{"formula": "Rb2Li4Br5Cl", "sg": "C2", "xc": "GGA-PBEsol", "bulk modulus K [GPa]": 21}
{"formula": "Nb5CrMn4", "sg": "P4/mmm", "xc": "GGA-PBEsol", "bulk modulus K [GPa]": 234}
{"formula": "Nb2MoWSe8", "sg": "Pmm2", "xc": "rVV10", "bulk modulus K [GPa]": 48}
{"formula": "NaLiPdZnO4", "sg": "P2/m", "xc": "MACE-MPA-0 (machine-learned potential)", "bulk modulus K [GPa]": 86}
{"formula": "NbPtPd4", "sg": "Cmmm", "xc": "PET-OMat-S (machine-learned potential)", "bulk modulus K [GPa]": 180}
{"formula": "Li2HgBr4", "sg": "I-4", "xc": "PBEsol0", "bulk modulus K [GPa]": 13}
{"formula": "La3Cu2", "sg": "I4/mmm", "xc": "MACE-MPA-0 (machine-learned potential)", "bulk modulus K [GPa]": 40}
{"formula": "KHBr2", "sg": "I4/mcm", "xc": "WC", "bulk modulus K [GPa]": 14}
{"formula": "Hf3Co4Ge2Si2", "sg": "Immm", "xc": "PET-OMat-S (machine-learned potential)", "bulk modulus K [GPa]": 173}
{"formula": "TiCrC", "sg": "R3m", "xc": "MACE-MPA-0 (machine-learned potential)", "bulk modulus K [GPa]": 161}
{"formula": "Ta2Ir2Au", "sg": "P4/mbm", "xc": "HSE", "bulk modulus K [GPa]": 251}
{"formula": "Mg2Fe3P", "sg": "R-3m", "xc": "PET-OMat-S (machine-learned potential)", "remark": "not the ground state", "bulk modulus K [GPa]": 97}